Calculated properties

Formula, System, Method, Remark, log10 of the ratio of the uptake rate on Mo(110) to that on Ta₂O₅ at 250 °C, log10 of the ratio of the uptake rate on Mo(110) to that on Ta₂O₅ at 400 °C, log10 of the ratio of the uptake rate on Mo(110) to that on Ta₂O₅ at 550 °C
bare Mo(110) surface relative to amorphous Ta₂O₅ with 4.7 OH nm⁻², "initial uptake of MoO2Cl2 after the inhibitor aniline (100 Pa; a layer with a one-molecule gap in each cell wherever it stays), partial pressure of the precursor: 10 Pa", transition-state theory on rev-vdW-DF2//r²SCAN+rVV10 (no better than guessing on published processes), "this method missed its lab check on sticking probabilities; first steps on ideal surfaces, not a film's selectivity; one patch of a glass that a learned potential made; the slab has a lower form; this approach missed its lab check on selectivity; uptake on Mo(110) may be too high; uptake on Ta2O5 may be too low", 6.2, 5.8, 5.6